- Ge-I, substitutional Au, at the measured lattice, charge 0, spin 1/2, about Cs symmetry, nucleus: Ge with 4 Ge at 2.45 Å, 4.0 Å from the atom with the most spin, mean of 2 alike: HSE06 (remark: sensitive to the k-mesh; rough, as it's sensitive to the k-mesh; the isotropic part lacks core polarization) ⁷³Ge principal hyperfine coupling constant of smallest magnitude -4.29 MHz, germanium-73 hyperfine tensor eigenvalue with the middle absolute value -4.53 MHz, ⁷³Ge A-tensor eigenvalue of largest magnitude -11.0 MHz